Within PBEsol, a (110)-oriented film of W (thickness: approx. 11 Å) is found to have a density of electronic states g(E) within roughly 0.2 eV on either side of the Fermi level of 0.694 states/eV per atom.
A 2D sheet of 3R-TaS2 (4-layer) was studied in PBE+D3(BJ), where its density of electronic states g(E) within roughly 0.2 eV on either side of the Fermi level equals 0.730 states/eV per atom.